* tetragonal Mo2RhPt (P4/mmm), Mo_Pt⁰, calculated in a cell of 32 atoms: rev-vdW-DF2 average DOS within approximately ±0.4 eV of the Fermi level 0.751 states/eV per atom
* triclinic Mg2Ag4Ga2OF13 (P1), two solute atoms near each other: PET-OMat-S (machine-learned potential) (remark: doubtful: the cells may differ in a second way, such as a distortion that only some of them made, so their differences needn't come from the stated change) pair interaction energy E_int (negative values indicate attraction) 0.384 eV
* triclinic IrRh2Al8 (P1): DFT-HSE06 average DOS within approximately ±0.4 eV of the Fermi level 0.266 states/eV per atom
* monoclinic Sc8FeCu2 (C2/m), Sc_i⁰, 33-atom simulation cell, with respect to the elemental phases: vdW-DF2 (remark: doubtful: it includes the strain energy of another functional's geometry) E_f 2.5 eV
* rhombohedral PdPt3Se8 (R-3): LDA+SOC (remark: doubtful: it includes the strain energy of another functional's geometry) heat of formation -0.3 eV/atom
* Sb3AsSe6 (P21/m), sheet, 1 layer: PET-OMat-S+D3(BJ) (machine-learned potential) energy of cleavage 0.7 J/m²
* tetragonal Cu2Sn (P4/nmm): SG4 (remark: doubtful) average DOS within approximately ±0.4 eV of the Fermi level 0.320 states/eV per atom
* orthorhombic Zr6O11 (Pmm2), Nb_Zr (site 3 of 6), 16.7% Nb substitution: r2SCAN+rVV10 total magnetic moment per cell 1 μ_B, highest spin moment of any atom 0.626 μ_B
* hexagonal TiGa6 (P63/mmc), Nb_Ti, 1 out of 6: DFT-HSE06 average DOS within approximately ±0.4 eV of the Fermi level 0.344 states/eV per atom
* orthorhombic As2Se3 (Pnma): DFT (LDA) (remark: doubtful: it includes the strain energy of another functional's geometry) heat of formation -0.1 eV/atom [measured: As2Se3 (monoclinic, P21/c): formation enthalpy -102.5 kJ/mol (298.15 K)]
* tetragonal Pd5InSe (P4/mmm): DFT-HSE06 average DOS within approximately ±0.4 eV of the Fermi level 0.315 states/eV per atom
* trigonal Cd2Zn6S5Se3 (P3m1), S_Se⁰ (next to 4 Cd), 48-atom simulation cell, with respect to the elemental phases: DFT (LDA) (remark: doubtful: it includes the strain energy of another functional's geometry) E_f -0.6 eV
* hexagonal Sc2RuAl3 (10-10) surface (P63/mmc), 13.7 Å slab: r2SCAN+SOC (remark: doubtful: it includes the strain energy of another functional's geometry) surface energy γ 1.5 J/m²
* triclinic WSe6ICl6 (P-1): DFT-r2SCAN average DOS within approximately ±0.4 eV of the Fermi level 0.547 states/eV per atom
* tetragonal YSi3 (I4/mmm), Ca_Y (17-fold site), 1 out of 8: PET-OMat-S (machine-learned potential) energy of substitution 0.7 eV
* trigonal CsYCdBr6 (11-20) surface (P312), 14.3 Å slab: DFT-HSE06 surface energy γ 0.1 J/m²
* tetragonal LaScZn2 (P4/mmm): v2-sregTM average DOS within approximately ±0.2 eV of the Fermi level 1.031 states/eV per atom, Fermi velocity averaged over the Fermi surface 2.687 10⁵ m/s
* orthorhombic Sr2Rh5Ge4 (Fmmm), V_Ge⁰, calculated in a cell of 33 atoms: DFT-r2SCAN average DOS within approximately ±0.4 eV of the Fermi level 0.364 states/eV per atom
* cubic SrCaScCuO6 (F-43m): DFT-r2SCAN average DOS within approximately ±0.4 eV of the Fermi level 0.415 states/eV per atom
* tetragonal SrRuRhSi2 (100) surface (I-4m2), 6.2 Å slab: DFT-r2SCAN calculated bandgap 0.0 eV
* cubic V2MoCr (110) surface (Fm-3m), 12.6 Å slab: r2SCAN+rVV10 average DOS within approximately ±0.2 eV of the Fermi level 0.979 states/eV per atom
* ferroelectric LiNbO3, V_Nb⁰, calculated in a cell of 40 atoms: DFT-HSE06 calculated maximum gap around the Fermi energy 1.392 eV, calculated electronic gap between occupied and empty levels 0.049 eV, total magnetic moment per cell 5 μ_B, highest spin moment of any atom 0.955 μ_B [measured: undoped LiNbO3 (R3c): band gap 4.0 eV (approximate)]
* tetragonal MnZnGa2 (P4/mmm), Hg_Zn, 1 out of 8: PBEsol+DMFT largest paramagnetic-state d-shell local moment at long times 3.001 μ_B, largest instantaneous d-electron local moment 3.256 μ_B
* orthorhombic W2Co2Cu3Ni (Fmmm): DFT-r2SCAN cell volume per atom 12 Å3/atom